Calculated properties

According to ωB97M-V/SMD//B3LYP-D4, the aqueous cleavage of the Si-N bond of SiH-NH at a corner of the cage Si4(NH)6, whose other corners bear H (a cluster model of silicon nitride) by water (model with 3 extra explicit waters, reacting associatively in pure water) (remark: this method missed its lab check; the change with temperature is unreliable; ωB97M-V's Si-N barriers are far below those from measured etch rates) has a largest free energy barrier at 80 °C measured from the reactants or any preceding minimum of 88.4 kJ mol⁻¹, a log10(k$_{Eyring}$/s⁻¹) per bond at 80 °C in pure water of -0.2, a largest free energy barrier at 160 °C measured from the reactants or any preceding minimum of 101.5 kJ mol⁻¹ and a log10(k$_{Eyring}$/s⁻¹) per bond at 160 °C in pure water of 0.7.

According to ωB97M-V/SMD//B3LYP-D4, the aqueous oxidation of the Si-Si bond of SiHF-Si on an edge of a ten-atom cage cut from silicon and capped with H, as on a (100) face (a cluster model of silicon) by peracetic acid (3 further explicit waters, etchant at 1 mol/L, multistep oxidation) (remark: this method missed its lab check; the change with temperature is unreliable; a structure keeps a stray imaginary mode) has a largest free energy barrier at 80 °C measured from the reactants or any preceding minimum of 77.0 kJ mol⁻¹ and a log10 of the pseudo-first-order Eyring rate constant per bond in s⁻¹ at 80 °C and 1 mol/L etchant of 1.5.

According to ωB97M-V/SMD//B3LYP-D4, the aqueous cleavage of the Si-H bond of Si(NH2)3-H (a cluster model of hydrogen-rich nitride or polysilazane) by OH⁻ (3 further explicit waters, etchant at 1 mol/L, associative path) (remark: this method missed its lab check; the change with temperature is unreliable) has a largest free energy barrier at 80 °C measured from the reactants or any preceding minimum of 75.1 kJ mol⁻¹ and a log10 of the pseudo-first-order Eyring rate constant per bond in s⁻¹ at 80 °C and 1 mol/L etchant of 1.8.

At the ωB97M-V/SMD//B3LYP-D4 level, the oxidation by the HO$_{2}$⁻ anion in water of the Ge-Si bond in a Ge(OSiH$_{3}$)$_{3}$-SiH$_{3}$ cluster representing SiGe with a native oxide layer (microsolvated by 3 additional H2O, c(etchant) = 1 mol/L, oxidation in multiple steps) (remark: this method missed its lab check; the change with temperature is unreliable; another path, with a much lower barrier, may be taken instead; ωB97M-V's barriers for Ge and SiGe are far above those from measured etch rates) shows a largest free energy barrier at 80 °C measured from the reactants or any preceding minimum of 51.5 kJ mol⁻¹ and a log10 of the pseudo-first-order Eyring rate constant per bond in s⁻¹ at 80 °C and 1 mol/L etchant of 5.2.

At the ωB97M-V/SMD//B3LYP-D4 level, Si-Ge bond oxidation in SiGe (modeled as a Si(SiH$_{3}$)$_{2}$(OH)-GeH$_{3}$ cluster) by peracetic acid (PAA) in aqueous solution (microsolvated by 3 additional H2O, c(etchant) = 1 mol/L, oxidation in multiple steps) (remark: this method missed its lab check; the change with temperature is unreliable; ωB97M-V's barriers for Ge and SiGe are far above those from measured etch rates) shows a largest free energy barrier at 80 °C measured from the reactants or any preceding minimum of 99.4 kJ mol⁻¹ and a log10 of the pseudo-first-order Eyring rate constant per bond in s⁻¹ at 80 °C and 1 mol/L etchant of -1.8.

According to ωB97M-V/SMD//B3LYP-D4, the aqueous cleavage of the Si-C bond of Si(CH3)3-CH3 (a cluster model of a low-k organosilicate) by F⁻ (3 further explicit waters, etchant at 1 mol/L, direct path with no adduct) (remark: this method missed its lab check; the change with temperature is unreliable; B3LYP-D4 and ωB97M-V disagree, so the saddle may be misplaced) has a largest free energy barrier at 80 °C measured from the reactants or any preceding minimum of 204.5 kJ mol⁻¹ and a log10 of the pseudo-first-order Eyring rate constant per bond in s⁻¹ at 80 °C and 1 mol/L etchant of -17.4.

At the ωB97M-V/SMD//B3LYP-D4 level, aqueous-phase rupture of the Si–O linkage in Si(OH)$_{3}$-OSi(OH)$_{3}$, a cluster mimicking SiO$_{2}$, by a pair of HF molecules (3 more waters included explicitly, 1 mol dm⁻³ etchant with its components already associated, proceeds associatively) (remark: this method missed its lab check; the change with temperature is unreliable) shows a largest free energy barrier at 80 °C measured from the reactants or any preceding minimum of 63.4 kJ mol⁻¹ and a log10 of the Eyring rate constant per bond (s⁻¹) at 80 °C and 1 M preassociated etchant of 3.5.

According to ωB97M-V/SMD//B3LYP-D4, the wet-etch reaction in which aqueous H$_{3}$PO$_{4}$ cleaves the P-O bond of PO(OH)$_{2}$-OSi(OH)$_{3}$ (a molecular model of phosphosilicate glass) (3 extra explicit H2O, [etchant] = 1 M, direct route, no adduct) (remark: this method missed its lab check; the change with temperature is unreliable) has a largest free energy barrier at 80 °C measured from the reactants or any preceding minimum of 156.3 kJ mol⁻¹, a log10 of the pseudo-first-order Eyring rate constant per bond in s⁻¹ at 80 °C and 1 mol/L etchant of -10.3, a largest free energy barrier at 160 °C measured from the reactants or any preceding minimum of 173.1 kJ mol⁻¹ and a log10 of the pseudo-first-order Eyring rate constant per bond in s⁻¹ at 160 °C and 1 mol/L etchant of -7.9.

According to ωB97M-V/SMD//B3LYP-D4, the aqueous cleavage of the Si-N bond of Si(NHSiH3)2(OH)-NHSiH3 (a cluster model of silicon nitride) by F⁻ (3 further explicit waters, etchant at 1 mol/L, associative path) (remark: this method missed its lab check; the change with temperature is unreliable; ωB97M-V's Si-N barriers are far below those from measured etch rates) has a largest free energy barrier at 80 °C measured from the reactants or any preceding minimum of 77.7 kJ mol⁻¹ and a log10 of the pseudo-first-order Eyring rate constant per bond in s⁻¹ at 80 °C and 1 mol/L etchant of 1.4.

At the ωB97M-V/SMD//B3LYP-D4 level, the aqueous cleavage of the Ga-As bond of Ga(OH)2(H2O)-AsH2 (a cluster model of GaAs) by HBr (3 further explicit waters, etchant at 1 mol/L, its parts already together, a path on which the metal first binds the new group) (remark: this method missed its lab check; the change with temperature is unreliable; the metal has fewer neighbors than in many solids, so may react far more easily than its film; the metal may hold too few waters; ωB97M-V's barriers on metals are below measured ones) shows a largest free energy barrier at 80 °C measured from the reactants or any preceding minimum of 79.8 kJ mol⁻¹ and a log10 of the Eyring rate constant per bond (s⁻¹) at 80 °C and 1 M preassociated etchant of 1.1.

According to ωB97M-V/SMD//B3LYP-D4, Si–O bond cleavage in Si(OH)$_{3}$-OSi(OH)$_{3}$ (a cluster model of SiO$_{2}$) by HCl in aqueous solution (3 more waters included explicitly, 1 mol dm⁻³ etchant with its components already associated, proceeds associatively) (remark: this method missed its lab check; the change with temperature is unreliable) has a largest free energy barrier at 80 °C measured from the reactants or any preceding minimum of 88.4 kJ mol⁻¹ and a log10 of the Eyring rate constant per bond (s⁻¹) at 80 °C and 1 M preassociated etchant of -0.2.

According to ωB97M-V/SMD//B3LYP-D4, the wet-etch step in which HF in water breaks the Si-C bond of the SiC or SiCO model cluster Si(CH$_{2}$SiH$_{3}$)(OH)$_{2}$-CH$_{2}$SiH$_{3}$ (3 extra explicit H2O, [etchant] = 1 M, dissociative mechanism) (remark: this method missed its lab check; the change with temperature is unreliable) has a largest free energy barrier at 80 °C measured from the reactants or any preceding minimum of 156.8 kJ mol⁻¹ and a log10 of the pseudo-first-order Eyring rate constant per bond in s⁻¹ at 80 °C and 1 mol/L etchant of -10.3.

According to ωB97M-V/SMD//B3LYP-D4, the aqueous oxidation of the Ge-Ge bond of GeHF2-GeH3 (a cluster model of germanium) by HO2⁻ (3 further explicit waters, etchant at 1 mol/L, multistep oxidation) (remark: this method missed its lab check; the change with temperature is unreliable; probably too high, as this functional overestimates saddles with a long O-O bond; ωB97M-V's barriers for Ge and SiGe are far above those from measured etch rates) has an activation free energy at 80 °C (largest rise from the reactants or any earlier minimum, on or off the pathway) of 99.2 kJ mol⁻¹ and a log10 of the pseudo-first-order Eyring rate constant per bond in s⁻¹ at 80 °C and 1 mol/L etchant of -1.8.

According to ωB97M-V/SMD//B3LYP-D4, ethylenediamine-assisted hydrolysis of the Si–O bond in Si(OH)$_{2}$F-OSi(OH)$_{3}$ (SiO$_{2}$ cluster model) in aqueous solution (1 M etchant, 3 more waters treated explicitly, associative channel) (remark: this method missed its lab check; the change with temperature is unreliable) has a largest free energy barrier at 80 °C measured from the reactants or any preceding minimum of 38.2 kJ mol⁻¹ and a log10 of the pseudo-first-order Eyring rate constant per bond in s⁻¹ at 80 °C and 1 mol/L etchant of 7.2.

At the ωB97M-V/SMD//B3LYP-D4 level, the Si(NHSiH$_{3}$)(OSiH$_{3}$)(OH)-NHSiH$_{3}$ + F⁻ reaction in water (Si–N cleavage, silicon oxynitride cluster model) (1 M etchant, 3 more waters treated explicitly, associative channel) (remark: this method missed its lab check; the change with temperature is unreliable; ωB97M-V's Si-N barriers are far below those from measured etch rates) shows a largest free energy barrier at 80 °C measured from the reactants or any preceding minimum of 80.5 kJ mol⁻¹ and a log10 of the pseudo-first-order Eyring rate constant per bond in s⁻¹ at 80 °C and 1 mol/L etchant of 1.0.

According to ωB97M-V/SMD//B3LYP-D4, the aqueous cleavage of the Si-O bond of Si(CH3)3-OSi(OH)3 (a cluster model of a silylated oxide or low-k film) by acetic acid (1 M etchant, 3 more waters treated explicitly, associative channel) (remark: this method missed its lab check; the change with temperature is unreliable) has a largest free energy barrier at 80 °C measured from the reactants or any preceding minimum of 129.1 kJ mol⁻¹ and a log10 of the pseudo-first-order Eyring rate constant per bond in s⁻¹ at 80 °C and 1 mol/L etchant of -6.2.

According to ωB97M-V/SMD//B3LYP-D4, HF$_{2}$⁻ attack on a Si(CH$_{3}$)(OH)$_{2}$-NHSiH$_{3}$ cluster representing SiCN with Si–N bond rupture in aqueous medium (1 M etchant, 3 more waters treated explicitly, associative channel) (remark: this method missed its lab check; the change with temperature is unreliable; ωB97M-V's Si-N barriers are far below those from measured etch rates) has a largest free energy barrier at 80 °C measured from the reactants or any preceding minimum of 73.8 kJ mol⁻¹ and a log10 of the pseudo-first-order Eyring rate constant per bond in s⁻¹ at 80 °C and 1 mol/L etchant of 1.9.

At the ωB97M-V/SMD//B3LYP-D4 level, the aqueous cleavage of the Hf-O bond of Hf(OH)3-OAl(OH)2(H2O) (a cluster model of doped or mixed HfO2) by HF with H3O⁺ (with 3 extra waters treated explicitly, 1 mol L⁻¹ preassembled etchant, metal first coordinates the incoming group) (remark: this method missed its lab check; the change with temperature is unreliable; the metal has fewer neighbors than in many solids, so may react far more easily than its film; the metal may hold too few waters; ωB97M-V's barriers on metals are below measured ones; forms with a further bridge, which can be much lower, were left out) shows a largest free energy barrier at 80 °C measured from the reactants or any preceding minimum of 42.4 kJ mol⁻¹ and a log10 of the Eyring rate constant per bond (s⁻¹) at 80 °C and 1 M preassociated etchant of 6.6.

At the ωB97M-V/SMD//B3LYP-D4 level, the wet-etch reaction in which liquid water breaks the Si-Si bond of silicon modeled as a SiH$_{2}$(OH)-SiH$_{2}$SiH$_{3}$ cluster (pure water, 3 explicit water molecules added, direct reaction, no adduct formed) (remark: this method missed its lab check; the change with temperature is unreliable) shows a largest free energy barrier at 80 °C measured from the reactants or any preceding minimum of 99.8 kJ mol⁻¹, a log10(k$_{Eyring}$/s⁻¹) per bond at 80 °C in pure water of -1.9, a largest free energy barrier at 160 °C measured from the reactants or any preceding minimum of 112.8 kJ mol⁻¹ and a log10(k$_{Eyring}$/s⁻¹) per bond at 160 °C in pure water of -0.6.

At the ωB97M-V/SMD//B3LYP-D4 level, the aqueous cleavage of the Si-O bond of SiF3-OSi(CH3)3 (a cluster model of a silylated oxide or low-k film) by H3PO4 (1 M etchant, 3 more waters treated explicitly, associative channel) (remark: this method missed its lab check; the change with temperature is unreliable) shows a largest free energy barrier at 80 °C measured from the reactants or any preceding minimum of 68.7 kJ mol⁻¹, a log10 of the pseudo-first-order Eyring rate constant per bond in s⁻¹ at 80 °C and 1 mol/L etchant of 2.7, a largest free energy barrier at 160 °C measured from the reactants or any preceding minimum of 87.1 kJ mol⁻¹ and a log10 of the pseudo-first-order Eyring rate constant per bond in s⁻¹ at 160 °C and 1 mol/L etchant of 2.4.

At the ωB97M-V/SMD//B3LYP-D4 level, Si-O bond breaking by NH$_{2}$O⁻ in the water-solvated Si(OSiH$_{3}$)$_{2}$(CH$_{3}$)-OSiH$_{3}$ cluster model of a low-permittivity organosilicate (1 M etchant, 3 more waters treated explicitly, associative channel) (remark: this method missed its lab check; the change with temperature is unreliable) shows a largest free energy barrier at 80 °C measured from the reactants or any preceding minimum of 53.6 kJ mol⁻¹ and a log10 of the pseudo-first-order Eyring rate constant per bond in s⁻¹ at 80 °C and 1 mol/L etchant of 4.9.

According to ωB97M-V/SMD//B3LYP-D4, the aqueous cleavage of the Si-H bond of Si(SiH3)3-H (a cluster model of silicon) by two HF (3 more waters included explicitly, 1 mol dm⁻³ etchant with its components already associated, proceeds directly with no adduct) (remark: this method missed its lab check; the change with temperature is unreliable) has a largest free energy barrier at 80 °C measured from the reactants or any preceding minimum of 111.3 kJ mol⁻¹ and a log10 of the Eyring rate constant per bond (s⁻¹) at 80 °C and 1 M preassociated etchant of -3.6.

According to ωB97M-V/SMD//B3LYP-D4, the aqueous cleavage of the Si-Si bond of Si(SiH3)(CH3)(OH)-SiH3 (a cluster model of silicon with carbon) by F⁻ (1 M etchant, 3 more waters treated explicitly, associative channel) (remark: this method missed its lab check; the change with temperature is unreliable) has a largest free energy barrier at 80 °C measured from the reactants or any preceding minimum of 68.4 kJ mol⁻¹ and a log10 of the pseudo-first-order Eyring rate constant per bond in s⁻¹ at 80 °C and 1 mol/L etchant of 2.8.

At the ωB97M-V/SMD//B3LYP-D4 level, the rupture of the Ge–Cl bond in Ge(OH)$_{3}$-Cl on reaction with F⁻ in aqueous medium (1 M etchant, 3 more waters treated explicitly, associative channel) (remark: this method missed its lab check; the change with temperature is unreliable) shows a largest free energy barrier at 80 °C measured from the reactants or any preceding minimum of 33.5 kJ mol⁻¹ and a log10 of the pseudo-first-order Eyring rate constant per bond in s⁻¹ at 80 °C and 1 mol/L etchant of 7.9.